First-principles data

| compound | symmetry | functional | result |
|---|---|---|---|
| monoclinic OsNa3K2O6 | C2/m | r2SCAN shifted to the HSE06 gap | long-wavelength limit of the optical refractive index n_∞ 2.16; ε_inf 4.65; optical constant n at 589 nm 1.98; birefringence in the long-wavelength limit 0.195; refractive-index anisotropy at 589 nm 0.604; absorption threshold for vertical transitions at α = 1 μm⁻¹ 1.51 eV |
| orthorhombic La3Se2S | Immm | r2SCAN+rVV10 | intensity reflection coefficient at 450 nm 20 %; intensity reflection coefficient at 550 nm 19 %; intensity reflection coefficient at 633 nm 47 %; intensity reflection coefficient at 650 nm 54 % |
| tetragonal FeCu2GeTe4 | I-42m | r2SCAN+rVV10 | Cu 3d orbital occupancy per atom 9.8; occupied Cu 3d band centre relative to the VBM -2.56 eV; Fe 3d orbital occupancy per atom 6.5; occupied Fe 3d band centre relative to the VBM -3.19 eV; Ge 4s orbital occupancy per atom 1.5; occupied Ge 4s band centre relative to the VBM -9.44 eV |
| monoclinic VHf2Te4 | C2/m | r2SCAN+rVV10 | Fermi-level DOS including spin-orbit effects 0.37 per eV per atom |